First-principles data

Within PBEsol, WTiSi2 in Pmn21 (-3.6% biaxial strain in the (010) plane) is found to have a density of states within about 0.2 eV of the Fermi energy of 0.674 states/eV per atom, an energy difference ΔE with respect to the unstrained lattice of 40.52 meV per atom and a mean in-plane normal stress in the tension-positive convention of -12.39 GPa.